DFT results

formula	symmetry	theory	computed band gap [eV]
BaHOBr	No. 186	HSE06 hybrid DFT	5.81